DFT results

Task: estimate the HSE06 result for monoclinic In7Sb3Te6 (space group C2).
Answer: frequency of the most intense IR-active phonon with the HSE06 hybrid functional 144 cm⁻¹, IR intensity of the strongest mode (HSE06) 295 km/mol per formula unit, ΣI_IR/V (all modes, HSE06) 3.93 km/mol per Å³, HSE06-calculated ratio of the strongest infrared line's strength to the summed strength of all lines 13 % and ω_max(Γ) in HSE06 without LO-TO splitting 189 cm⁻¹

Task: estimate the HSE06 result for triclinic Ca2PdV2O8 (space group P-1).
Answer: frequency of the most intense IR-active phonon with the HSE06 hybrid functional 693 cm⁻¹, IR intensity of the strongest mode (HSE06) 3575 km/mol per formula unit, ΣI_IR/V (all modes, HSE06) 62.17 km/mol per Å³, HSE06-calculated ratio of the strongest infrared line's strength to the summed strength of all lines 32 % and ω_max(Γ) in HSE06 without LO-TO splitting 949 cm⁻¹